Calculated properties

Calculations on cubic perovskite calcium stannate with PET-OMAD-S (machine-learned potential) yield a longitudinal speed of sound in a polycrystal of 7.146 km/s, a transverse speed of sound in a polycrystal of 4.000 km/s and an elastic Debye temperature of 564.0 K. Measurements on CaSnO3 (orthorhombic, Pnma) find a longitudinal speed of sound of 6.97 km/s (polycrystal) and a transverse speed of sound of 4.02 km/s (polycrystal). With MACE-MPA-0 (machine-learned potential), we obtain for cubic cadmium fluoride a longitudinal speed of sound in a polycrystal of 4.428 km/s, a transverse speed of sound in a polycrystal of 1.962 km/s and an elastic Debye temperature of 274.8 K. Experimentally, it has a longitudinal speed of sound of 4.838 km/s (fluorite, 295 K, Hill average of single-crystal constants, ultrasonic pulse), a transverse speed of sound of 2.274 km/s (fluorite, 295 K, Hill average of single-crystal constants, ultrasonic pulse) and a Debye temperature of 317 K (CaF2 type, 298 K, diffraction, X-ray Debye-Waller factors). With DFT-r2SCAN, we obtain for rock-salt SnSe in Fm-3m a longitudinal speed of sound in a polycrystal of 4.022 km/s, a transverse speed of sound in a polycrystal of 2.321 km/s and an elastic Debye temperature of 255.4 K. Measurements on SnSe (Pnma) find a longitudinal speed of sound of 2730 m/s (ultrasonic pulse echo) and a transverse speed of sound of 1250 m/s, or 1.25 km/s (ultrasonic pulse echo). Measurements on SnSe (orthorhombic distorted rock salt, Pnma) find a Debye temperature of 188 K (300 K). With EAM (force field), we obtain for TiWCo4 in F-43m a longitudinal speed of sound in a polycrystal of 5.429 km/s, a transverse speed of sound in a polycrystal of 2.752 km/s and an elastic Debye temperature of 391.4 K. With MACE-MPA-0 (machine-learned potential), we obtain for B2 PdIn a longitudinal speed of sound in a polycrystal of 3.636 km/s, a transverse speed of sound in a polycrystal of 1.516 km/s and an elastic Debye temperature of 195.5 K. With MACE-MPA-0 (machine-learned potential), we obtain for NbZn2 intermetallic in #227 a longitudinal speed of sound in a polycrystal of 5.458 km/s, a transverse speed of sound in a polycrystal of 2.954 km/s and an elastic Debye temperature of 396.5 K. With PET-OMat-S (machine-learned potential), we obtain for strontium hafnate in #221 (fixed SrMoO3 cell) a longitudinal speed of sound in a polycrystal of 6.700 km/s, a transverse speed of sound in a polycrystal of 3.753 km/s and an elastic Debye temperature of 523.0 K. In the lab, unstrained SrHfO3 (orthorhombic perovskite, Pnma) shows a longitudinal speed of sound of 6118 m/s (ceramic, 298 K, 91% dense, ultrasonic pulse-echo), a transverse speed of sound of 3531 m/s, or 3.531 km/s (ceramic, 298 K, 91% dense, ultrasonic pulse-echo) and a Debye temperature of 490 K (ceramic, from elastic constants, 91% dense, ultrasonic pulse-echo). With MACE-MPA-0 (machine-learned potential), we obtain for Au4In5Ga3 in P-43m a longitudinal speed of sound in a polycrystal of 2.844 km/s, a transverse speed of sound in a polycrystal of 1.225 km/s and an elastic Debye temperature of 144.5 K. With DFT-r2SCAN, we obtain for Ag2Se in Fm-3m a longitudinal speed of sound in a polycrystal of 3.043 km/s, a transverse speed of sound in a polycrystal of 0.696 km/s and an elastic Debye temperature of 84.79 K. Measurements on Ag2Se (P212121) find a Debye temperature of 141 K (298 K). With DFT-PBEsol, we obtain for perovskite-type Sc3BIn (remark: doubtful: differences from other cells or methods may come from unequal k-meshes, smearings or other settings) a longitudinal speed of sound in a polycrystal of 6.076 km/s, a transverse speed of sound in a polycrystal of 3.653 km/s and an elastic Debye temperature of 444.1 K. With EAM (force field), we obtain for Pt7Au in Fm-3m a longitudinal speed of sound in a polycrystal of 3.985 km/s, a transverse speed of sound in a polycrystal of 1.572 km/s and an elastic Debye temperature of 213.7 K. With MACE-MPA-0 (machine-learned potential), we obtain for praseodymium nitride in #225 a longitudinal speed of sound in a polycrystal of 6.079 km/s, a transverse speed of sound in a polycrystal of 3.591 km/s and an elastic Debye temperature of 454.6 K.